Calculated properties

r2SCAN with HSE06 band edges gives a H interstitial defect in AgCoO₂ (space group P6₃/mmc, no. 194) (remark: further charges may be stable) an E(+/0) - E_VBM of 2.08 eV and an E_CBM - E(+/0) of 0.68 eV.
r2SCAN with HSE06 band edges gives Ni vacancy in La2MgNiO6 (space group R-3) (remark: further charges may be stable) a no-phonon line energy for electron trapping by the defect in charge state -1 of 1.36 eV, a dFC (electron capture, initial charge state -1) of 0.58 eV, an average phonon energy for electron capture in charge state -1 of 44 meV, a lower bound on the HR factor for electron capture at charge -1 of 13.1, a classical barrier for nonradiative electron capture in the -1 charge state of 0.26 eV and a peak photon energy emitted if electron capture by the -1 charge state is radiative of 0.78 eV.